1. tetragonal HfTe$_{4}$ (P4/mcc, No. 124), (110) slab, 9.2 Å thick film: WC (remark: doubtful: it includes the strain energy of another functional's geometry) γ$_{surf}$ 0.21 J m⁻²
2. rhombohedral ordered Hg$_{0.2}$Zn$_{0.8}$Se$_{0.2}$Te$_{0.8}$ (R3m, No. 160): hybrid DFT (HSE06) computed minimum direct band gap 0.818 eV
3. monoclinic ordered Hf$_{0.2}$Zr$_{0.8}$Se$_{2}$ (C2/m, No. 12): SCAN+rVV10 computed band gap 0.65 eV
4. Hf$_{2}$Ti$_{2}$SnS$_{10}$, arsenic incorporated on the sulfur sublattice (As$_{\mathrm{S}}$) (next to 1 Sn and 2 Ti) in a sheet, substitution level 1/30: DFT-PBEsol (remark: doubtful) work function φ 5.96 eV
5. Cu2ZnGeTe4 (I-4), P substituting for Cu (site 2 of 2), 1 in 8: optPBE-vdW (remark: doubtful: it includes the strain energy of another functional's geometry) ΔE$_{sub}$ 2.05 eV
6. tetragonal Ca$_{2}$Ir$_{2}$GaSi (P4mm, No. 99), neutral hydrogen interstitial (H$_{\mathrm{i}}$), 24-atom cell, μ$_{i}$ = μ$_{i}$(pure element): hybrid DFT (HSE06) (remark: doubtful: it includes the strain energy of another functional's geometry) formation enthalpy -0.37 eV
7. orthorhombic TaPd$_{3}$ (Pmmn, No. 59), (001) slab, 14.5 Å thick film: PET-OMat-S (machine-learned potential) γ$_{surf}$ 1.64 J m⁻²
8. tetragonal MgY$_{2}$Pd$_{3}$Al$_{4}$ (P-4m2, No. 115), neutral antisite yttrium on the magnesium sublattice (Y$_{\mathrm{Mg}}$), simulation box of 40 atoms: DFT (r2SCAN) density of states within about 0.4 eV of the Fermi energy 0.545 states/eV per atom